Simulation summary

compound & space group & functional & calculated E$_g$^dir [eV] \\
\hline
Cs2TeI6 & Fm-3m & HSE06+D3 & 2.11 \\
magnetite (ferrosoferric oxide) & Fd$\bar{3}$m, #227 & DFT-HSE06 & 0.98 \\